First-principles data

β-Ga2O3, Fe substituting for Ga paired with Al substituting for Ga, charge +1, spin 2, on the Ga site with 6 O at a mean 2.00 Å and the Ga site with 6 O at a mean 2.00 Å, about C1 symmetry, nucleus: O with 2 Ga at 1.87 to 1.99 Å, 1 Al at 1.97 Å and 1 Fe at 2.18 Å, 2.18 Å from the atom with the most spin; DFT-HSE06 (remark: the ground state is unsure); isotropic ¹⁷O hyperfine coupling a: -12.1 MHz; axial ¹⁷O hyperfine coupling b (A∥ = a + 2b): -4.09 MHz; quadrupole coupling eQVzz/h of ¹⁷O: -2.44 MHz; field-gradient asymmetry η: 0.35; net spin on the atom (in its Voronoi cell): 0.086 electrons; net s spin on the atom (in its PAW sphere): 0.006 electrons
gaseous (COF)2, name: oxalyl fluoride; binary-encounter-Bethe (BEB) theory on G0W0 levels//ωB97X-D3(BJ) (remark: this method missed its lab check); peak total electron-impact ionization cross section: 7.85 Å²
wurtzite AlN (P63mc), Pd on Al's site, charge -3; DFT-HSE06 (remark: from a small supercell, whose images affect the defect strongly; rough, as an atom is too loosely held to be harmonic); stretching force constant between Pd and N (the 2 nearest N): 5.5 eV/Å²; stretching force constant between Pd and N (the 3rd to 4th nearest N): 2.6 eV/Å²
amorphous ternary oxide containing gallium and zinc in a mole ratio of 2 to 1, O atom (bonded to 2 Ga and 2 Zn at 1.88 to 2.14 Å), defect-free, melt-quenched sample 6; DFT-r2SCAN (remark: such values missed their lab check; a learned potential made the glass); quadrupole coupling C_Q of ¹⁷O: -4.02 MHz; field-gradient asymmetry η: 0.62
(101) face of alpha-cristobalite SiO2 carrying 4.9 hydroxyls per square nanometre as single silanols, C atom (in C4H10AlO3; bonded to 2 H, C and Al) of the adsorbed product of the step O-AlEt2* + O3 → O-AlEt(OOOEt)* (earlier: AlEt3 monomer binds at O-H and loses Et as C2H6), 0.61 nm⁻² coverage; HSE06 ΔSCF on r²SCAN+rVV10 geometries (remark: not checked against measurements; the product may have lower forms); core-level C 1s binding-energy shift (relative to C bonded to 2 H, C and Al in gaseous AlEt3): -0.39 eV
a-SiC:H with 42 at.% H (modeled as Si40C44H60), reaction Si-C + HBr → Si-Br + H-C of one molecule with one Si-C bond, at one 1.88 Å bond picked as typical, with the attacked Si bonded to 3 C and 1 Si, and the leaving C to 2 H and 2 Si at angles of 101°, 113° and 116° to the bond; r²SCAN+rVV10 (remark: this method missed its lab check on reaction energies; the glass is a bond-switching model); reaction energy (from the free gas and the empty glass, negative if favourable): 0.28 eV
Sn solute at the fcc Ir Σ5 (001) twist grain boundary, solute at the most compressed Ir site of the GB, 1 atom per 0.74 nm²; DFT-r2SCAN (remark: this method missed its lab check); segregation energy from a substitutional site in bulk Ir (negative if bound): 0.17 eV
rutile TiO2 with 1 Ga_Ti and 1 Li_i per 16-f.u. cell, energetically preferred among the configurations studied, no residual stress, space group No. 8 (Cm), a ≤ b (ideal rutile host axes), monodomain at 0 K with strain held fixed; DFT-PBEsol (remark: the same calculation in r2SCAN+rVV10 missed its lab check; the rutile cell can't hold a distortion that may lower it; undoped rutile TiO2 comes out much too soft); permittivity between fields of ±1 MV/cm (along c): 165; polarization induced by 1 MV/cm (along c): 14.55 μC/cm²; energy density stored at 1 MV/cm (along c): 7.18 J/cm³
zinc-blende BN, Mg substituting for B paired with C substituting for N, charge +1, spin 1/2, about C1 symmetry, nucleus: B with 4 N at 1.52 to 1.58 Å, 1.52 Å from the atom with the most spin; DFT-HSE06 (remark: probably depends on the cell's size; in a test radical the isotropic part was over 25% off the all-electron value); principal ¹¹B hyperfine value (smallest in size): -13.3 MHz; principal ¹¹B hyperfine value (middle in size): -16.2 MHz; principal ¹¹B hyperfine value (largest in size): -18.2 MHz; core-polarization part of the isotropic ¹¹B hyperfine coupling: 1.17 MHz
amorphous mixed oxide of indium, gallium and zinc in the atomic proportions 10:1:1, O atom (neighbours In at 2.07 Å (which has 5 O), In at 2.12 Å (6 O), In at 2.14 Å (6 O)), melt-quench model no. 7, without defects, 1 eV smearing, energy calibration from the experimental ZnO peak position; LAK with a full core hole on r²SCAN geometries (remark: not checked against measurements; a learned potential made the glass); peak cross-section of the O K-edge absorption (1st of 5 peaks): 0.90 Mb; peak cross-section of the O K-edge absorption (2nd of 5 peaks): 0.75 Mb; peak cross-section of the O K-edge absorption (3rd of 5 peaks): 0.63 Mb; peak cross-section of the O K-edge absorption (4th of 5 peaks): 0.41 Mb; peak cross-section of the O K-edge absorption (5th of 5 peaks): 0.41 Mb
aqueous cleavage of the Si-O bond of Si(CH3)3-OSi(OH)3 (a cluster model of a silylated oxide or low-k film) by two HF, 3 additional explicit water molecules, 1 M preassociated etchant, direct pathway without adduct formation; PBE0-D3(BJ)/SMD//B3LYP-D4 (remark: this method missed its lab check); Gibbs energy of the reactant complex relative to the separated reactants (25 °C): 16.9 kJ/mol
HfO2 (#29), interstitial H paired with F substituting for O, charge -2, at a 3-fold site of O, C1 symmetry, local vibrational mode: the 2nd highest of 3; PBEsol at r²SCAN's lattice; harmonic wavenumber (96-site cell, one k-point): 1278 cm-1
individual Ni atom on an uncovered InP(110) substrate; DFT-PBEsol (remark: the same calculation in r2SCAN+rVV10 missed its lab check on metal adatoms; the adatom is metastable, as it's lower once it enters or rearranges the surface; it lies within the top layers, so is no ordinary adatom); adsorption energy from the free atom (negative if bound): -4.613 eV
Ni2Al3 (P-3m1), N trapped at a vacancy of Al, the lowest of the inequivalent Al sites, N next to 4 Al, one Ni atom moved from its own site to a site of Al, including the vacancy's formation, N taken from N2 gas, removed Al referred to the pure element; RPBE on rescaled r²SCAN geometries (remark: not checked against measurements); solution energy (without zero-point energy): 2.98 eV; solution energy (with zero-point energy from r2SCAN): 3.00 eV
rhombohedral LaAlO3 (#167), Co substituting for Al, net magnetization 0 μB (q = 0), 1 μB (q = -1), metastable geometry for q = -1; DFT-r2SCAN (remark: a lower electronic state was found; from an extrapolated curve; such barriers missed their lab check, and real ones can be far lower); classical capture barrier from the configuration-coordinate curves (electron capture at charge 0): 0.03 eV
ordered Sc0.125Al0.875N (#8), Na substituting for Al, ordered alloy, Wyckoff position 2a, coordinated by 4 N at an average distance of 1.91 Å; DD-RSH-CAM (remark: a charge may not be stable); transition level above valence band (+1/0): 1.45 eV; transition level below conduction band (+1/0): 4.55 eV
amorphous As2Se3, reaction As-As + HF → As-F + H-As of one molecule with one As-As bond, at one 2.52 Å bond picked as typical, with the attacked As bonded to 2 Se and 1 As, and the leaving As to 2 Se and 1 As at angles of 93° and 106° to the bond, before the molecule comes; r²SCAN+rVV10 (remark: a learned potential made the glass); Bader charge of the attacked As: 0.33 e; Bader charge of the leaving As: 0.30 e
BAs (F-43m) with a substitutional carbon concentration of 2.3×10²¹ cm⁻³ (6.25% of the boron sublattice), periodic dopants in charge state q = 0, undoped lattice parameters from r2SCAN, w/o SOC; DFT-r2SCAN (remark: the same calculation in HSE06 missed its lab check); optical effective mass (undoped host with as many electrons in rigid bands): 0.404 m_e; unscreened plasma energy (undoped host with as many electrons in rigid bands): 2.79 eV
nitrogen incorporated in place of oxygen in an amorphous In-Zn-O network (In-to-Zn ratio of 5 to 1), O site, originally CN = 3 with r(O–In) = 2.05, 2.09, 2.09 Å; DFT-r2SCAN (remark: a learned potential made the glass; not checked against measurements, and a related check on crystals missed; one site in one model; may include the glass's own relaxation; in a larger cell the conduction band may take its electrons; includes a lasting rearrangement of the glass); transition level above valence band (+1/-1): 0.62 eV
adsorbate-free Ge(100) with buckled Ge-Ge dimers in a p(2×2) arrangement, C atom (in CH3; bonded to 3 H, and to Ge of the surface; one of 2 alike) of the adsorbed product of the step InMe2* → InMe* + Me* (earlier: InMe3 dissociates at its bond to Me), 0.78 nm⁻² coverage; r²SCAN+rVV10 (remark: the product may have lower forms); bond length C-H: 1.09 Å; bond length C-Ge (to the surface): 1.97 Å; height above the adsorbate-free surface's top heavy atom: 1.4 Å
β-Si3N4(0001), bare and reconstructed, recoil ejection of Si from the surface, kick 25° from the outward normal at a random open azimuth to the Si atom with 3 Si-N bonds to the surface, 0.66 Å below the highest atom, 1.50 nm² cell at 0 K; r²SCAN molecular dynamics (remark: not checked against measurements; from the kinematics of one elastic head-on hit from behind, so not a sputtering threshold); minimum He ion energy to give the threshold recoil: 44.0 eV; minimum Ne ion energy to give the threshold recoil: 19.8 eV; minimum Ar ion energy to give the threshold recoil: 19.8 eV; minimum Kr ion energy to give the threshold recoil: 25.6 eV; minimum Xe ion energy to give the threshold recoil: 33.1 eV; minimum electron energy to give the threshold recoil: 205 keV
diffusion of the interstitial O along the coincidence interface of RuAl(110) with Ti-terminated TiN(111), coincidence-site match of 13:21 surface cells, θ = 11.3°, TiN strain 1.7%, -1.2%; RPBE (remark: the same calculation in r2SCAN missed its lab check; an idealized interface); segregation energy from the same defect in bulk RuAl (negative if bound): -2.27 eV
Ag (#225), tensile axis ∥ [111], all other σij = 0; DFT-r2SCAN (remark: past the first instability in r2SCAN); distance between the Ag-Ag neighbours that the load stretches most (at 10% tensile strain): 3.081 Å; distance between the Ag-Ag neighbours that the load stretches most (at 12.5% tensile strain): 3.128 Å; distance between the Ag-Ag neighbours that the load stretches most (at 15% tensile strain): 3.176 Å; distance between the Ag-Ag neighbours that the load stretches most (at 17.5% tensile strain): 3.225 Å; distance between the Ag-Ag neighbours that the load stretches most (at 20% tensile strain): 3.275 Å; distance between the Ag-Ag neighbours that the load stretches most (at 21.3% tensile strain): 3.301 Å
regular Si-O bond near the interface of SiO2 on Si(001), 0.5 Å into the Si from interface 1, total charge 0, reaction: Si-O + H2 → Si-H + H-O; RPBE + transition-state theory with a kT/h prefactor (remark: one path at one site in one model; not checked against measurements); log10 of the zero-point-corrected forward rate per second (at 125 °C): -11.9; log10 of the zero-point-corrected forward rate per second (at 400 °C): -1.5; log10 of the zero-point-corrected reverse rate per second (at 125 °C): 2.2; log10 of the zero-point-corrected reverse rate per second (at 400 °C): 6.8